Computed values

r²SCAN on HSE06 geometries gives the complex formed by a Be dopant on a B site and a N monovacancy in hexagonal BN (at the measured lattice, charge -1, spin 1/2, about C2v symmetry, nucleus: B with 2 N at 1.47 to 1.52 Å, with the most spin, mean of 2 alike) a nuclear quadrupole coupling constant of ¹¹B of 1.74 MHz and a Voronoi spin population of the atom of 0.300 electrons.